Simulation summary

K4Cl3Br in Pmmm, +2.4% equibiaxial strain in (010), other strain components zero by DFT (LDA) => hole effective mass (harmonic mean over directions) 0.972 m_e, E_strained − E_unstrained 4.950 meV atom⁻¹, mean in-plane stress σ_∥ (positive = tensile) 1.333 GPa
Hf4ZrSe10 in P-3m1, biaxial ε_∥ = +2.4%, (0001) plane by optB88-vdW => hole effective mass (harmonic mean over directions) 0.421 m_e
SnSi4C5 in I-4m2 by DFT (LDA) => hole effective mass (harmonic mean over directions) 0.525 m_e
LaYGeI2, atomically thin sheet, both in-plane lattice constants changed by +0.75% by DFT (r2SCAN) => hole effective mass (harmonic mean over directions) 0.552 m_e, E_strained − E_unstrained 0.903 meV atom⁻¹, average in-plane stress (tensile positive) 0.612 N/m
zinc telluride in F-43m by DFT (r2SCAN) => hole effective mass (harmonic mean over directions) 0.226 m_e, m.p. 1417 K [observed: hole mass = 0.6 m_e (zincblende), melting point = 1568 K (sphalerite)]
Sr2ScNbO6 in P4/mmm by DFT (r2SCAN) (remark: doubtful) => hole effective mass (harmonic mean over directions) 1.463 m_e
BaPbHfZrO6 in Pmmm by DFT (PBEsol) (remark: doubtful) => hole effective mass (harmonic mean over directions) 0.556 m_e
GaAlSe3 in Pmn2_1 by DFT (r2SCAN) => hole effective mass (harmonic mean over directions) 0.930 m_e
B5P3As2 in R3m, biaxial ε_∥ = +3%, (0001) plane by DFT (LDA) => hole effective mass (harmonic mean over directions) 0.267 m_e, E_strained − E_unstrained 27.32 meV atom⁻¹, mean in-plane stress σ_∥ (positive = tensile) 11.38 GPa
Zn2SnTe3 in P3m1 by DFT (r2SCAN) => hole effective mass (harmonic mean over directions) 0.363 m_e
cubic perovskite PbSnO3 in Pm-3m by BLYP (remark: doubtful) => hole effective mass (harmonic mean over directions) 1.562 m_e
SrMgF4 in P4/nmm by vdW-DF-cx (remark: doubtful) => hole effective mass (harmonic mean over directions) 3.211 m_e